IrSb (P6<sub>3</sub>/mmc) | DFT-HSE06 | density of states within about 0.2 eV of the Fermi energy: 0.365 states/eV per atom | Fermi-surface average of v<sub>F</sub>: 9.412 10⁵ m/s
Mo<sub>2</sub>W<sub>2</sub>Ta<sub>3</sub> (P-1) | vdW-DF3-opt1 | density of states within about 0.2 eV of the Fermi energy: 0.574 states/eV per atom
Cu<sub>9</sub>Ag (Cmmm) | DFT-HSE06 | density of states within about 0.2 eV of the Fermi energy: 0.223 states/eV per atom
Al<sub>2</sub>ZnPtCa (I4mm), (100) surface plane, film thickness 10.3 Å | DFT-r2SCAN | density of states within about 0.2 eV of the Fermi energy: 0.541 states/eV per atom
Ta3Nb4Rh, (110) film, about 9 Å thick, with V for the outermost Nb | HISS | density of states within about 0.2 eV of the Fermi energy: 0.530 states/eV per atom | spin polarization P close to the Fermi level: 0.75 % | highest spin magnetic moment among all atomic sites: 2.497 Bohr magnetons
Co3Al (Fm-3m), (110) surface, 4.0 Å film | DFT-r2SCAN | density of states within about 0.2 eV of the Fermi energy: 0.797 states/eV per atom | spin polarization P close to the Fermi level: -53.83 % | highest spin magnetic moment among all atomic sites: 2.003 Bohr magnetons
GaZn<sub>2</sub>Rh (P2<sub>1</sub>/m), (010) surface plane, film thickness 4.1 Å | DFT-r2SCAN | density of states within about 0.2 eV of the Fermi energy: 0.640 states/eV per atom
Pt4Ni5 (I4/mmm), (100) surface, 3.9 Å film | DFT-PBEsol | density of states within about 0.2 eV of the Fermi energy: 1.706 states/eV per atom | spin polarization P close to the Fermi level: -73.31 % | highest spin magnetic moment among all atomic sites: 0.868 Bohr magnetons
RuWV<sub>4</sub> (P4/mmm) | vdW-DF3-opt1 | density of states within about 0.2 eV of the Fermi energy: 0.581 states/eV per atom
CuNiMg<sub>2</sub> (Fm-3m), (110) surface plane, film thickness 6.5 Å | DFT-r2SCAN | density of states within about 0.2 eV of the Fermi energy: 0.500 states/eV per atom
ThPt2B2C (I4/mmm), (100) surface, 5.7 Å film | r2SCAN+SOC | density of states within about 0.2 eV of the Fermi energy: 0.506 states/eV per atom
SnIrCa (P4/nmm) | DFT-PBEsol | density of states within about 0.2 eV of the Fermi energy: 0.486 states/eV per atom | shear modulus (VRH average): 36.58 GPa | polycrystalline Young's modulus (Hill): 93.88 GPa | c<sub>11</sub>: 147.2 GPa | c<sub>12</sub>: 51.13 GPa | c<sub>13</sub>: 38.81 GPa
ScPt3Al2 (P63/mmc), (10-10) surface, 11.1 Å film | GAM | density of states within about 0.2 eV of the Fermi energy: 0.549 states/eV per atom
Ni<sub>2</sub>CaP<sub>4</sub> (Fddd), (010) surface plane, film thickness 11.5 Å | DFT-r2SCAN | density of states within about 0.2 eV of the Fermi energy: 0.409 states/eV per atom
Sr2RhZn (R3m), (11-20) surface, 4.3 Å film | r2SCAN+D3(BJ) (remark: doubtful) | density of states within about 0.2 eV of the Fermi energy: 0.721 states/eV per atom
CuPt<sub>3</sub> (P4/mmm), (110) surface plane, film thickness 9.7 Å | r2SCAN+SOC | density of states within about 0.2 eV of the Fermi energy: 1.262 states/eV per atom